Simulation summary

r2SCAN+rVV10 gives bare α-quartz SiO2(0001), closed by siloxane bridges (remark: a thin slab's edges, which may be those of its other face) a CBM vs. vacuum of -2.25 eV.